When AsP3 (space group Cm) is calculated with r2SCAN+rVV10 and r2SCAN, the mean optical dielectric constant is 9.29.

When Ba3SrSi2 (space group Pmc21) is calculated with r2SCAN, the mean optical dielectric constant is 15.21.